Computed values

[DFT (PBEsol)] HfTi2 [P6/mmm]: phonon-limited electrical resistivity at 300 K in the lowest-resistivity direction = 41.26 μΩ-cm, maximum-to-minimum directional resistivity ratio = 1.33, electron-phonon resistivity at 77 K in the Ziman approximation = 5.98 μΩ-cm, temperature coefficient of resistivity (TCR) due to electron-phonon scattering at 300 K = 0.373 % per K, Drude relaxation time at 300 K = 9.7 fs, unscreened plasma energy ħω_p calculated with the PBEsol functional = 3.34 eV
[r2SCAN meta-GGA] BaCuGa [P63/mmc], spin-orbit: if heavy: phonon-limited electrical resistivity at 300 K in the lowest-resistivity direction = 37.04 μΩ-cm, maximum-to-minimum directional resistivity ratio = 2.24, Ziman resistivity ρ_e-ph at T = 77 K (r²SCAN plus SOC correction, if any) = 9.69 μΩ-cm, temperature coefficient of the phonon-limited resistivity at 300 K (r2SCAN, with any spin-orbit correction) = 0.343 % per K, Drude momentum relaxation time of electrons at 300 K in r2SCAN, with any spin-orbit coupling correction included = 5.6 fs, bare plasma frequency from the r2SCAN functional, after any correction for spin-orbit effects = 4.39 eV